Simulation summary

We ran HSE on the C_i defect in c-BN (charge state -1, 1 unpaired electron) (remark: from a small supercell, whose images affect the defect strongly) and found that its distance between C and its nearest N neighbour is 1.30 angstrom, its k_stretch(C–N) for the nearest N is 60.9 eV/Å², its d(C–B) for the 2 closest B atoms is 1.45 angstrom and its C–B bond-stretching stiffness for each of the 2 B atoms closest to C is 33.6 eV/Å².